Formula & System & Theory & Remark & Result \\
\hline
ferroelectric Pca2_1 HfO$_2$(001) film sandwiched between Ir(111) electrodes under short-circuit conditions & 8 cation planes thick, fcc Ir strained to fit the film, abrupt single-domain model, polarization counted from cubic fluorite, planes counted from the interface that the polarization points away from & r2SCAN+rVV10 & not checked against measurements; the electrode is strained by up to 6.4% & layer-resolved density of states at E$_F$ for cation layer 1 0.061 per eV per cation; layer-resolved density of states at E$_F$ for cation layer 2 0.0034 per eV per cation; layer-resolved density of states at E$_F$ for cation layer 3 0.00027 per eV per cation; layer-resolved density of states at E$_F$ for cation layer 4 2.2e-05 per eV per cation; layer-resolved density of states at E$_F$ for cation layer 5 2.8e-05 per eV per cation; layer-resolved density of states at E$_F$ for cation layer 6 0.00035 per eV per cation \\
the gas-phase dissociative electron attachment e⁻ + Cu(acac)(PF3) → Cu(PF3)⁻ + acac & acac: acetylacetonato & ωB97M-V//ωB97X-D3(BJ) & not checked against measurements & thermochemical threshold at 0 K 3.19 eV \\
amorphous Ga-Zn oxide (Ga:Zn = 1:2) & O atom (neighbours Ga at 1.86 Å (which has 3 O), Zn at 1.98 Å (4 O), Zn at 2.08 Å (4 O), Zn at 2.17 Å (4 O); 3.55 Å from the defect) at an O vacancy holding one H (charge 0; as H on metal; the missing O was bonded to 4 Zn; nearest metals Zn at 1.7 Å, Zn at 2.0 Å, Zn at 2.3 Å, Zn at 2.7 Å and Zn at 3.2 Å) & LAK on r2SCAN geometries & a learned potential made the glass; it may ionize in a larger cell; this form is never the stable one in HSE06 & s-like net spin within the atom's PAW radius 0.006 electrons; l = 1 projected spin population in the atom's PAW augmentation sphere 0.064 electrons \\
substitutional Zr at the Ir site 2.3 Å below the Al/Ir-terminated IrAl(110) surface & - & BEEF-vdW on rescaled rev-vdW-DF2 geometries & the same calculation in rev-vdW-DF2 missed its lab check on pure metals & E$_{sub}$ (Zr replacing Ir, solid Zr and Ir as references) 0.83 eV; segregation energy relative to the equivalent site 4.4 Å below the surface (negative if this site is favored) -1.36 eV \\